{"formula": "CHf2P", "sg": "R-3m", "xc": "PBEsol", "electron-phonon resistivity at 300 K [μΩ·cm]": 18.8}
{"formula": "B2 AlIr", "xc": "PBEsol", "electron-phonon resistivity at 300 K [μΩ·cm]": 3.4}
{"formula": "GeRu2Ti", "sg": "P4/mmm", "xc": "PBEsol", "electron-phonon resistivity at 300 K [μΩ·cm]": 26.4}
{"formula": "WMoB", "sg": "P3m1", "xc": "PBEsol", "electron-phonon resistivity at 300 K [μΩ·cm]": 11.9}